Computed values

Crystal & Symmetry & System & Method & Remark & Result \\
\hline
unsupported (001) nanosheet comprising 8 cationic layers of orthorhombic Pca21-HfO2 & - & polar c axis, F⁻ adsorption on the positive face and F-for-O substitution on the negative face, 1 of each per 26 Å² surface cell & one-shot HSE06 on r2SCAN+rVV10 orbitals and geometries & not checked against measurements & surface energy (mean of both faces, relative to the crystal and free HF and H2O at 0 K) 1.1 J/m2; excess energy over the bulk monoclinic (P21/c) polymorph and free HF and H2O molecules at 0 K 293.5 meV per cation; ΔE_bulk of the parent phase relative to the m-phase (P21/c) 71.9 meV per cation \\
NiSi2 & - & B step (close-packed, with a triangular microfacet) on the (111) surface, fluorite structure, unreconstructed, terrace ending in a whole Si-Ni-Si layer, one layer high, from the vicinal (553) surface with terraces 14.3 Å wide, third lowest-energy edge termination in PBEsol at midway chemical potentials, whose least coordinated atom is Si with 4 neighbours, with 1 more Si atom per period than the crystal and its terraces would have & r2SCAN+rVV10 on rescaled PBEsol geometries & rough, as it depends on the slab's thickness; such dipoles came out smaller than the few measured ones & step-edge dipole p_step per unit cell along the step (positive if the work function drops) -0.378 D \\
amorphous oxide with a metal composition of In:Ga:Zn = 1:3:6 & - & Ga atom (with a share of the trapped electrons; neighbours O at 1.83, 1.83 and 1.93 Å; nearest metal Zn at 2.64 Å; 1.58 Å from the defect) at an O vacancy (charge 0; the missing O was bonded to 1 Ga and 3 Zn; nearest metals Ga at 1.6 Å, Zn at 1.6 Å, Zn at 1.9 Å, Zn at 2.5 Å and Zn at 3.3 Å) & r2SCAN meta-GGA & not checked against measurements; a learned potential made the glass; with the core hole its sign may differ & initial-state Ga 1s core-level shift (CLS) from the mean Ga binding energy in the defect-free film 0.17 eV; initial-state Ga 1s core-level binding energy shift relative to the same atom in the defect-free structure 0.28 eV \\
rhombohedral ScHCl & R-3m & r2SCAN-relaxed structure & HSE06 + Boltzmann transport with a constant mean free path & not checked against measurements; without dispersion, so weakly bound layers or chains may lie too far apart & orbital contribution to the transverse MR ratio (3-axis avg., B·λ = 100 T·nm) 1.2 %; orbital contribution to the transverse MR ratio (3-axis avg., B·λ = 1000 T·nm) 72 %; longitudinal orbital magnetoresistance Δρ/ρ at Bℓ = 100 T nm, averaged over three axes 0.19 %; longitudinal orbital magnetoresistance Δρ/ρ at Bℓ = 1000 T nm, averaged over three axes 1.4 % \\
amorphous In2O3 & - & O atom (bonded to 4 In; 2.66 Å from the defect) at an O vacancy holding two H (charge +2; as one H on metal and a hydroxyl; the missing O was bonded to 4 In; nearest metals In at 1.9 Å, In at 2.2 Å, In at 2.3 Å, In at 2.5 Å and In at 3.7 Å) & r2SCAN meta-GGA & such values missed their lab check; a learned potential made the glass & C_Q (e²qQ/h) of ¹⁷O 3.03 MHz; quadrupolar asymmetry 0.53 \\
single chlorine atom on the (110) face of tungsten & - & - & transition-state theory on PBEsol with r2SCAN+rVV10's prefactor & the same calculation in r2SCAN+rVV10 missed its lab check on barriers & hopping rate per path in the easiest direction at 25 °C 8.7e+08 s⁻¹; hopping rate per path in the easiest direction at 100 °C 4.8e+09 s⁻¹; hopping rate per path in the easiest direction at 250 °C 3.3e+10 s⁻¹; hopping rate per path in the easiest direction at 400 °C 9.8e+10 s⁻¹ \\
180° domain boundary on (10-10) in wurtzite Al0.796La0.204N & - & inversion domain boundary of zigzag IDB* type, one randomly generated alloy arrangement with 216 sites & r2SCAN on r2SCAN+rVV10 geometries & not checked against measurements & E_DW 140 mJ/m²; average activation energy per unit wall area for moving a flat domain wall by one step 479 mJ/m² \\
(110) face of rutile TiO2 without adsorbates & - & ligand transfer O* + NbF5 → O-NbF4* + F*, which hands F to a top Ti atom (originally bonded to 5 O), A = 1.15 nm² per surface cell & rev-vdW-DF2//r2SCAN+rVV10 & not checked against measurements; a higher saddle may lie on the way; sensitive to the slab's thickness & intrinsic activation energy (relative to the adsorbed reactant) 0.00 eV; energy of the TS referenced to the separated reactants -1.54 eV; reverse activation barrier, E_a,rev 0.14 eV; overall barrier height, max(E_j − E_i) for state j after state i 0.00 eV \\
rutile TiO2 with 1 Sn for Ti in 8 formula units & - & (110) film at -2% biaxial strain, space group C2/m & r2SCAN+rVV10 & not checked against measurements & O contribution to the valence band maximum 0.98; normalised weight w_Ti at the conduction band edge 0.92; normalised weight w_O at the conduction band edge 0.07 \\
the reaction SiH3OCH(CH2N(CH3)2)(CH3)* → dmap* + SiH3* on Ni/Si-terminated NiSi(010) (axes b < a < c) & - & dmap: 1-dimethylamino-2-propoxide & harmonic transition-state theory on optB88-vdW//rev-vdW-DF2 & the same calculation in rev-vdW-DF2 missed its lab check on barriers; a pose with a barely broken bond is lower; the saddle has no imaginary mode on a rigid slab; the barrier may be too low, as DFT didn't follow the whole path; it probably has a faster way to split & log10 of the reverse rate constant in s⁻¹ at 300 °C, per site at unit coverages 5.2 \\
Cl at the Ir(111)/β-Si3N4(0001) coincidence interface & - & area per solute 1.60 nm², supercell with 25:3 surface cells, rotation angle 30°, in-plane strains in Si3N4 of 3.2% and 3.2% & r2SCAN meta-GGA & not checked against measurements; an idealized interface, with no sites tried inside the Si3N4 & minimum segregation energy over all sites, relative to a substitutional site in bulk Ir (negative if bound) -4.24 eV \\
pristine Cu(100) & - & ordered monolayer of the thiol C2H6S (R-SH → RS* + ½ H2, R = ethyl), packing density 3.94 molecules/nm², 1 per supercell & rev-vdW-DF2 & not checked against measurements & bare-surface work function Φ_0 4.81 eV \\